Calculated properties

amorphous SiO2 with 4.1 Si-CH3 per nm², C atom (in a molecule with no bond to the surface; bonded to 3 H and C; one of 3 alike) of intact adsorbed dicobalt hexacarbonyl tert-butylacetylene, coverage 0.69 per nm² | r2SCAN ΔSCF on r2SCAN+rVV10 geometries (remark: its lab check passed, but had no case like this; one small patch, and a learned potential made the glass) | C 1s core-level binding energy (CLBE, from the surface's pre-adsorption vacuum level, aligned to one measured peak) 289.41 eV